{"formula": "ditantalum silicide (Ta2Si)", "sg": "#70", "xc": "r2SCAN", "atomic volume [Å^3/atom]": 16.0}
{"formula": "BiFe(BO3)2", "sg": "#148", "xc": "r2SCAN+U", "shear modulus [GPa]": 68, "Young's modulus of elasticity [GPa]": 178}